First-principles data

Task: estimate the DFT (PBE) result for lead zirconate titanate 50/50 (space group Pmm2, #25) (-2% [001] uniaxial strain) (remark: doubtful).
Answer: average electron effective mass 1.11 m_e

Q: What does DFT-LDA give for ScGa₂AlO₆ (space group R3, #146) (-2.25% (0001) biaxial strain, out-of-plane dimension fixed)?
A: The average electron effective mass is 0.43 m_e.